formula, case, method, remark, QCC C_Q for Zn-67 [MHz], EFG asymmetry parameter η
InGaZnO4 (amorphous), "Zn atom (bonded to 4 O; 3.17 Å from the defect) at an O vacancy holding two H (charge 0; as two H on metals; the missing O was bonded to 2 In and 1 Zn; nearest metals In at 2.0 Å, In at 2.4 Å, Zn at 3.2 Å, Ga at 3.3 Å and Ga at 3.6 Å)", r2SCAN, such values missed their lab check; a learned potential made the glass, 35.5, 0.62